{"compound": "Pt2CuAl3", "space_group": "P4/mmm", "method": "DFT (PBEsol)", "volume [Å³ per atom]": 13.9}
{"compound": "tetragonal Ti8CuNi2Pt intermetallic", "space_group": "I4/mmm", "method": "PET-OMat-S (machine-learned potential)", "volume [Å³ per atom]": 15.2}
{"compound": "trigonal barium strontium sulfide (Ba2SrS3)", "space_group": "P-3m1", "method": "HSE06 hybrid DFT", "volume [Å³ per atom]": 31.0}
{"compound": "WCr5", "space_group": "P-1", "method": "HISS+SOC", "volume [Å³ per atom]": 12.0}